Simulation summary

RuCoPtSi6 (space group Imm2, #44) by GGA-PBEsol → crystallographic density D_x 6.796 g/cm^3, average nearest-neighbor distance 2.328 Å, a-axis lattice constant 3.834 Å, b-axis length 6.150 Å, length of lattice vector c 10.85 Å, average distance from the Pt site to its 8 nearest neighbors 2.531 Å
SnSi6 (space group R3m, #160) by GGA-PBE → crystallographic density D_x 3.045 g/cm^3, average nearest-neighbor distance 2.404 Å, a-axis lattice constant 3.978 Å, length of lattice vector c 68.58 Å, average distance from the Sn site to its 4 nearest neighbors 2.544 Å
NiPdSi (space group F-43m, #216) by GGA-PBE → crystallographic density D_x 7.542 g/cm^3, average nearest-neighbor distance 2.399 Å, a-axis lattice constant 5.541 Å, average distance from the Ni site to its 4 nearest neighbors 2.399 Å
CrMnCl6 (space group R3, #146) by rev-vdW-DF2 → crystallographic density D_x 3.017 g/cm^3, average nearest-neighbor distance 2.342 Å, a-axis lattice constant 5.962 Å, length of lattice vector c 17.14 Å, average distance from the Mn site to its 6 nearest neighbors 2.370 Å
TiHfSi (space group P63/mmc, #194) by GGA-PBEsol → crystallographic density D_x 8.696 g/cm^3, average nearest-neighbor distance 2.656 Å, a-axis lattice constant 4.489 Å, length of lattice vector c 5.568 Å, average distance from the Ti site to its 3 nearest neighbors 2.592 Å
WSeTe (space group R3m, #160) by PBE+D3(BJ) → crystallographic density D_x 9.836 g/cm^3, average nearest-neighbor distance 2.601 Å, a-axis lattice constant 3.390 Å, length of lattice vector c 19.87 Å, average distance from the W site to its 6 nearest neighbors 2.629 Å
InGaO2 (space group R3m) by GGA-PBEsol → crystallographic density D_x 5.632 g/cm^3, average nearest-neighbor distance 1.969 Å, a-axis lattice constant 3.173 Å, length of lattice vector c 21.96 Å, average distance from the In site to its 3 nearest neighbors 2.305 Å
Hf2MnCo (space group I4/mmm, #139) by GGA-PBEsol → crystallographic density D_x 13.08 g/cm^3, average nearest-neighbor distance 2.687 Å
AlSb (space group F-43m) by GGA-PBEsol → crystallographic density D_x 4.209 g/cm^3, average nearest-neighbor distance 2.671 Å, a-axis lattice constant 6.168 Å, minimum distance from Al to any other atom 2.671 Å [experiment: density 4.18 g/cm³ (solid at its melting point), a = 6.136 Å (sphalerite, 298 K)]
Tl2Ga2Se3Te (space group P3m1) by PBE+D3(BJ) → crystallographic density D_x 6.627 g/cm^3, average nearest-neighbor distance 2.632 Å, a-axis lattice constant 4.013 Å, length of lattice vector c 16.40 Å, average distance from the Tl site to its 4 nearest neighbors 2.751 Å
Ru5Ni (space group P-3m1) by GGA-PBE → crystallographic density D_x 11.64 g/cm^3, average nearest-neighbor distance 2.617 Å, a-axis lattice constant 2.710 Å, length of lattice vector c 25.29 Å, average distance from the Ni site to its 12 nearest neighbors 2.649 Å
CdZnO2 (space group P3m1, #156) by GGA-PBE → crystallographic density D_x 5.981 g/cm^3, average nearest-neighbor distance 2.047 Å, a-axis lattice constant 3.436 Å, length of lattice vector c 5.696 Å, minimum distance from Cd to any other atom 2.186 Å
MnFeCo6 (space group Fm-3m, #225) by GGA-PBE (remark: doubtful) → crystallographic density D_x 8.691 g/cm^3, average nearest-neighbor distance 2.503 Å
In5AlN6 (space group R3) by r²SCAN → crystallographic density D_x 6.487 g/cm^3, average nearest-neighbor distance 2.043 Å, a-axis lattice constant 6.013 Å, length of lattice vector c 16.80 Å, average distance from the In site to its 4 nearest neighbors 2.163 Å
In4B3P7 (space group Cm, #8) by GGA-PBE → crystallographic density D_x 4.419 g/cm^3, average nearest-neighbor distance 2.177 Å, a-axis lattice constant 16.84 Å, b-axis length 3.693 Å, length of lattice vector c 9.291 Å, angle β between the conventional lattice vectors a and c 112.8 °
HfGeO4 (hafnium germanate) (space group I-4m2, #119), external pressure of 6 GPa by GGA-PBEsol → crystallographic density D_x 7.253 g/cm^3, average nearest-neighbor distance 1.915 Å